## (NH4)2SrFe(CN)6 in P21/c
r²SCAN and r²SCAN+rVV10 results
highest infrared-active longitudinal optical mode frequency: 3377 cm-1

## Ag₂GeO₃ in Cmc2₁, orthorhombic
r²SCAN results
optical permittivity ε_opt: 5.27
ε_ionic: 8.50
refractive index: 2.30
birefringence δ: 0.127
R (below Eg): 0.155
electronic polarisability: 12.0 Å³ per formula unit

## Ho3GaO6 in Cmc21
r²SCAN results
static εr: 13

## LaAg₃P₂S₈ in C2/c, monoclinic
r²SCAN results
gravimetric heat capacity at constant volume (298 K): 0.395 J g⁻¹ K⁻¹

## CaBi₂ZrO₆ in R3, rhombohedral
r²SCAN results
ordinary index of refraction no (E ⊥ c): 2.273
refractive index for polarisation parallel to the c-axis: 2.206

## FeOCl-type ZrNBr
r²SCAN+rVV10 results
one-dimensional rms displacement of Zr atoms at 0 K: 0.034 Å
one-dimensional rms displacement of N atoms at 0 K: 0.052 Å
one-dimensional rms displacement of Br atoms at 0 K: 0.051 Å

## Ag₂In₂SeS₃ in C2, monoclinic
HSE06 with spin–orbit coupling results
900 K intrinsic carrier concentration: 6.7e+15 cm⁻³

## NdGa₂Al₂ in I4/mmm, tetragonal
r²SCAN results
pressure coefficient of the highest-frequency mode: 6.1 cm-1/GPa
mode Grüneisen parameter γ(ω_max): 1.73
min. Grüneisen γ (modes ≥ 50 cm-1): 1.44
volumetric elastic modulus: 82 GPa

## CaYP7O20 in C2/c
r²SCAN results
vibrational free energy F_vib at T = 50 K: 98 meV atom⁻¹
vibrational free energy F_vib at T = 100 K: 96 meV atom⁻¹
vibrational free energy F_vib at T = 200 K: 88 meV atom⁻¹
vibrational free energy F_vib at T = 298 K: 73 meV atom⁻¹
vibrational free energy F_vib at T = 600 K: -2 meV atom⁻¹
vibrational free energy F_vib at T = 1000 K: -152 meV atom⁻¹

## Ca(H₂PO₄)₂·H₂O in P1̄, triclinic
r²SCAN+rVV10 results
gravimetric heat capacity at constant volume (298 K): 0.920 J g⁻¹ K⁻¹

## U₄Re₇Si₆ in Im3̄m, cubic
r²SCAN results
one-dimensional rms displacement of U atoms at 298 K: 0.058 Å
one-dimensional rms displacement of Re atoms at 298 K: 0.052 Å
one-dimensional rms displacement of Si atoms at 298 K: 0.063 Å

## olivine-type NaErGeO₄
r²SCAN results
root mean square displacement (RMSD) of Ge along the crystallographic a axis at 298 K: 0.066 Å
square root of the b-axis mean-square displacement of Ge at 298 K: 0.074 Å
root-mean-square displacement of germanium along the c axis at 298 K: 0.066 Å
root mean square displacement (RMSD) of O along the crystallographic a axis at 298 K: 0.086 Å
square root of the b-axis mean-square displacement of O at 298 K: 0.091 Å
root-mean-square displacement of oxygen along the c axis at 298 K: 0.084 Å